Simulation summary

MgVF5 (space group P2_1/c) was studied in r2SCAN+U, where its Curie point T_c equals 1.3 K, its MFA critical temperature T_c equals 1.7 K, its Curie-Weiss temperature θ_CW equals 1.7 K, its bandwidth of spin-wave excitations equals 0.74 meV, its spin-wave stiffness equals 1.5 meV Å² and its exchange stiffness equals 0.01 pJ/m. Within r2SCAN+U, LiCrV(PO4)2F2 (space group P1) is found to have a Curie point T_c of 19 K, a MFA critical temperature T_c of 32 K, a Curie-Weiss temperature θ_CW of 20 K, a bandwidth of spin-wave excitations of 21 meV, a spin-wave stiffness of 17 meV Å² and an exchange stiffness of 0.16 pJ/m.